- TiI₄ + (CH₃)₃CNH₂ → Ti((CH₃)₃CNH)I3 + HI (protonolysis, gas phase): ωB97X-D3(BJ) R_Ti–I (reacting bond in reactant 1) 2.49 angstrom, Mayer bond order of the reacting Ti-I bond in the first reactant 1.33, first reactant's Hirshfeld charge on titanium 0.17 e, length of the reacting H–N bond in the second reactant 1.02 angstrom, Mayer bond order in reactant 2 of the H–N bond involved in the reaction 0.99
- amorphous oxide of Ga and Zn in the atomic ratio 5:1, Ga atom (neighbours O at 1.84, 1.93, 2.10, 2.15 and 2.26 Å; H at 1.68 Å; nearest metal Ga at 2.93 Å; 1.68 Å from the defect) at interstitial H (charge -1; as H on metal; nearest metals Ga at 1.7 Å, Ga at 2.0 Å, Ga at 2.2 Å, Ga at 2.7 Å and Ga at 2.9 Å): r²SCAN (remark: not checked against measurements; a learned potential made the glass; usually not the lowest form at this charge; without the cell's charged background, about 0.2 eV higher per unit of positive charge; with the core hole its sign may differ) initial-state gallium 1s core-electron binding energy minus its mean value in the film without defects -0.15 eV, initial-state Ga 1s core-level shift (CLS) from the same atom's binding energy in the pristine structure -0.13 eV
- single K atom on free-standing monolayer 1H-MoS₂ with one S of the top layer substituted by O, at the site where it settles coming from above: r2SCAN+rVV10 QB(K) 0.91 e, nearest-neighbor K–O distance 2.48 angstrom
- Hf₀.₅Zr₀.₅O₂ with the monoclinic P21/c structure, La acceptors on 6.25% of the cation sublattice, O-site vacancies (1.56%) providing charge compensation, epitaxial constraint: polar phase (001), biaxial strain -2%, orientation of lowest energy for this phase, 1 SQS, Hf₁₅Zr₁₅La₂O₆₃: r2SCAN+rVV10 (remark: not checked against measurements) shortest cell edge in the pseudocubic setting 4.965 angstrom, middle pseudocubic lattice parameter 5.176 angstrom, long-axis lattice parameter of the pseudocubic cell 5.353 angstrom